DFT results

We ran r2SCAN+rVV10 on the reaction MoO2Cl2 → MoOCl2* + O* at a full inhibitor layer of butanal (bound by butanal → C4H7O* + ½ H2; 3.8 per nm²) on bare ruthenium(0001) (1.57 nm² surface unit cell) (remark: an unconfirmed saddle; the inhibitors move aside, over an unknown barrier) and found that its reacting Mo–O bond distance at the saddle point is 2.56 Å, its reacting Mo–Ru bond distance at the saddle point is 2.39 Å and its reacting O–Ru bond distance at the saddle point is 2.08 Å.
When the reaction [C5H13O2Si]* + MoCl5 → Cl* + [C5H13O2Si]MoCl4* at a full inhibitor layer of trimethoxy(propyl)silane (bound by Si(nPr)(OMe)3 + H* → SiC5H13O2* + CH4O; 2.5 per nm²) on non-crystalline HfO₂ with 6.7 surface OH groups per square nanometer (1.19 nm² surface unit cell) is calculated with r2SCAN+rVV10 (remark: an unconfirmed saddle; one patch of a glass that a learned potential made), the reacting Mo–O bond distance at the saddle point is 2.15 Å, the reacting Cl–Hf bond distance at the saddle point is 2.62 Å, the reacting Mo–Cl bond distance at the saddle point is 3.31 Å and the reacting O–Hf bond distance at the saddle point is 4.81 Å.
We ran r2SCAN+rVV10 on the reaction MoO2Cl2 → MoO2Cl* + Cl* at a full inhibitor layer of butylphosphonic acid (bound by BuPO3H2 → PC4H10O3* + H*; 2.8 per nm²), less one molecule per cell, on model of the native oxide film on cobalt, wurtzite CoO(0001) with bridging OH at a surface density of 5.7 nm⁻² (1.40 nm² surface unit cell) (remark: the inhibitors move aside, over an unknown barrier) and found that its reacting Mo–O bond distance at the saddle point is 2.72 Å, its reacting Cl–Co bond distance at the saddle point is 2.20 Å and its reacting Mo–Cl bond distance at the saddle point is 3.35 Å.